Calculated properties

triclinic Be3SiO5 in P-1 by HSE06 → computed direct band gap 7.56 eV
monoclinic Cs3ScB2O6 in P21 by r²SCAN → formation energy -2.63 eV atom⁻¹
CaCo5O10 in P-1 by r²SCAN+U → largest local moment 0.96 μB, net magnetization 0.00 T
Cr2SiO5 in I41/amd by r²SCAN → total magnetic moment per atom 0.00 μ_B/atom
monoclinic BaRb5CsSi8O20 in Pm by r²SCAN → formation energy -2.79 eV atom⁻¹
L12 Pt3Hf (111) surface by r²SCAN → work function 5.16 eV
cubic Ir6RuTi in Fm-3m by r²SCAN → ωp,mid/ωp,max (principal values) 1, solar absorption efficiency of a flat surface 28 %, T_vis (daylight, 10 nm thick film) 9 %, −ε′/ε″ (633 nm) 0.13, reflectance at 633 nm 67 %, reflectance difference between polarizations at 633 nm 0 points
tetragonal SnBeN2 in I-42d by HSE06 → computed band gap 2.47 eV
Li10Au3Zn4GaAl2As10 in C222 by HSE06 → computed band gap 0.97 eV
ScWC2 in R-3m, spin-orbit: if heavy by Eliashberg theory (on r²SCAN's linear response, with PBEsol's spin-orbit correction) → intrinsic coherence length ξ0 (r²SCAN, SOC-corrected where applicable) 13 nm, relative width of the superconducting gap distribution on the Fermi surface in r2SCAN, with any spin-orbit coupling correction 40 %, product λ⟨ω²⟩ of EPC constant and mean square phonon frequency in r2SCAN, with any SOC correction 1703 meV²
rhombohedral PtCo6TiHf6CaSb7As in R3m by Boltzmann equation in the hybrid HSE06 → fractional contribution of the wave-like channel to κph at room temperature (BTE, HSE06 force constants) 3.84 %, HSE06 average phonon linewidth-to-frequency ratio at room temperature 0.6 %
orthorhombic MoZr2C3 in Immm by r²SCAN → modulus of rigidity 185 GPa, modulus of elasticity 451 GPa